1. H interstitial in amorphous InGaZnO4 (cooling rate 270 K/ps), model 1 (168 atoms/cell), Fermi level at E_C, reservoir ½H2: HSE06 (remark: a learned potential made the glass; not checked against measurements) lowest defect formation energy over all sites, charge state +1 -0.95 eV, defect formation energy at the lowest-energy site (q = -1, only the hydride counted for q = -1) 0.56 eV, E_form at the most stable site (OH beside 2 trapped e⁻, q = -1) 0.22 eV